According to r²SCAN, PuNi3-type YNi₃ has a net magnetic moment μ of 0.17 μ_B/atom. In the lab, YNi3 (R-3m) shows a saturation moment per atom of 0.03 μB (magnetic measurement).

According to r²SCAN+rVV10, ZnSiCl (No. 164) has a net magnetic moment μ of 0.00 μ_B/atom.

At the r²SCAN+rVV10 level, Li₂SnS₃ (No. 44) shows a net magnetic moment μ of 0.00 μ_B/atom.

According to PBE, CaTiB₄ (No. 191) has a net magnetic moment μ of 0.00 μ_B/atom.

At the r²SCAN level, CsCl-type HfRu shows a net magnetic moment μ of 0.00 μ_B/atom.

According to r²SCAN, ordered AgTe₀.₅S₁.₅ (No. 9) has a net magnetic moment μ of 0.00 μ_B/atom.

According to PBEsol, NbRuAs (No. 62) has a net magnetic moment μ of 0.00 μ_B/atom.

At the r²SCAN level, NaBiO₃ (No. 63) shows a net magnetic moment μ of 0.00 μ_B/atom.

According to HSE06+D3, ordered Ga₀.₅Al₀.₅Se (No. 160) has a net magnetic moment μ of 0.00 μ_B/atom.

According to r²SCAN, AlH3 (R-3c) has a net magnetic moment μ of 0.00 μ_B/atom.

According to r²SCAN, SrBiO2I (Cmmm) has a net magnetic moment μ of 0.00 μ_B/atom.

At the r²SCAN level, TiAsTe (No. 71) shows a net magnetic moment μ of 0.00 μ_B/atom.

At the r²SCAN+rVV10 level, Rb₃Cu₃Sb₂ (No. 166) shows a net magnetic moment μ of 0.00 μ_B/atom.

At the r²SCAN level, RbGa(HPO3)2 (P-3m1) shows a net magnetic moment μ of 0.00 μ_B/atom.

According to r²SCAN+rVV10, KLaSiSe₄ (No. 4) has a net magnetic moment μ of 0.00 μ_B/atom.

At the r²SCAN+rVV10 level, CuAl3P2Se2 (P-4m2) shows a net magnetic moment μ of 0.00 μ_B/atom.

According to r²SCAN, D022 NbPd3 (I4/mmm) has a net magnetic moment μ of 0.00 μ_B/atom.

According to r²SCAN, BaAl₂Se₄ (No. 66) has a net magnetic moment μ of 0.00 μ_B/atom.

According to r²SCAN+rVV10, K₄Ru₄Zn₂As₅ (No. 139) has a net magnetic moment μ of 0.00 μ_B/atom.

According to r²SCAN, Li2BaCaH6 (P4/mmm) has a net magnetic moment μ of 0.00 μ_B/atom.

At the r²SCAN+rVV10 level, PbZn4Sn3O12 (P1) shows a net magnetic moment μ of 0.00 μ_B/atom.

According to r²SCAN, Th₃Al₄ (No. 71) has a net magnetic moment μ of 0.16 μ_B/atom.

According to r²SCAN+rVV10, Ag₂BeCl₄ (No. 227) has a net magnetic moment μ of 0.00 μ_B/atom.

According to r²SCAN, SmY₂Pd₂ (No. 148) (remark: 4f moments left out) has a net magnetic moment μ of 0.00 μ_B/atom.